reaction Ni(iPr-dad)2(g) + 38 O3(g) → Ni(s) + 12 CO2(g) + 4 HCN(g) + 38 O2(g) + 14 H2O(g), iPr-dad: 1,4-diisopropyl-1,4-diazabutadiene by ωB97M-V with measured sublimation enthalpies (remark: this method missed its lab check) -> enthalpy change of the reaction at 298 K -148.66 eV
reaction Mo(C₆H₆)₂(g) + 2 SiH₃CH₃(g) → MoSi₂(s) + 2 C₆H₆(g) + C₂H₄(g) + 4 H₂(g) by ωB97M(2) with measured sublimation enthalpies and rev-vdW-DF2's formation energy of the solid (remark: the same calculation in ωB97M-V missed its lab check) -> enthalpy change of the reaction at 298 K -1.26 eV
reaction WOF4(g) + 2/3 CH3CH2OH(g) → W(s) + 1/3 CO2(g) + CO(g) + 4 HF(g) by ωB97M(2) with measured sublimation enthalpies (remark: the same calculation in ωB97M-V missed its lab check) -> enthalpy change of the reaction at 298 K 3.53 eV
reaction Cu(hfac)2(g) + SiH(CH3)3(g) → Cu(s) + Si(CH3)3(OC(CF3)(CHC(CF3)(O)))(g) + Hhfac(g), Hhfac: hexafluoroacetylacetone (enol), hfac: hexafluoroacetylacetonate by ωB97M(2) with measured sublimation enthalpies (remark: the same calculation in ωB97M-V missed its lab check) -> enthalpy change of the reaction at 298 K -1.46 eV
reaction 2 MoOCl4(g) + B2H6(g) → Mo(s) + MoO2Cl2(g) + 2 BCl3(g) + 3 H2(g) by CCSD(T) with measured sublimation enthalpies -> enthalpy change of the reaction at 298 K -3.95 eV
reaction Ru(EtCp)2(g) + Al(C2H5)3(g) → RuAl(s) + 7/2 CH3CCH(g) + 19/4 C2H4(g) by ωB97M(2) with measured sublimation enthalpies and rev-vdW-DF2's formation energy of the solid (remark: the same calculation in ωB97M-V missed its lab check) -> enthalpy change of the reaction at 298 K 8.43 eV
reaction Pt(MeCp)(CH3)3(g) + 3/4 HCHO(g) → Pt(s) + cyclo[C(CH2)CHCHCHCH](g) + 3/2 C2H2(g) + 3/4 CO(g) + 17/4 H2(g) by ωB97M(2) with measured sublimation enthalpies (remark: the same calculation in ωB97M-V missed its lab check) -> enthalpy change of the reaction at 298 K 4.25 eV
reaction 5 MoH2Cp2(g) + 3 SiH3CH3(g) → Mo5Si3(s) + 53/5 CpH(g) + 36/5 H2(g) by CCSD(T) with measured sublimation enthalpies and rev-vdW-DF2's formation energy of the solid -> enthalpy change of the reaction at 298 K -1.56 eV
reaction Ru(dmpd)2(g) + CH3OH(g) → Ru(s) + 2 Hdmpd(g) + HCHO(g), Hdmpd: 2,4-dimethyl-1,3-pentadiene, dmpd: 2,4-dimethylpentadienyl by ωB97M(2) with measured sublimation enthalpies (remark: the same calculation in ωB97M-V missed its lab check) -> enthalpy change of the reaction at 298 K 0.38 eV
the reaction 31 Ni(CH2CHCH2)2(g) + 6 Si2Cl6(g) + 18 H2(g) → Ni31Si12(s) + 31 CH3CHCH2(g) + 31 CH2CCH2(g) + 36 HCl(g) by CCSD(T) with measured sublimation enthalpies and rev-vdW-DF2's formation energy of the solid -> enthalpy change of the reaction at 298 K 15.29 eV
reaction Rh(C2H4)2(acac)(g) + 7/2 N2H4(g) → Rh(s) + 7 HCN(g) + 2 CO(g) + 11 H2(g), acac: acetylacetonate by ωB97M-V with measured sublimation enthalpies (remark: this method missed its lab check) -> enthalpy change of the reaction at 298 K 7.24 eV
reaction Ni(dmap)2(g) + 3 SiH2Cl2(g) → NiSi(s) + Hdmap(g) + CH3N(CH3)CH2C(CH3)O(g) + 2 SiHCl3(g) + 2 H2(g), Hdmap: 1-dimethylamino-2-propanol, dmap: 1-dimethylamino-2-propoxide by CCSD(T) with measured sublimation enthalpies and rev-vdW-DF2's formation energy of the solid -> enthalpy change of the reaction at 298 K -0.69 eV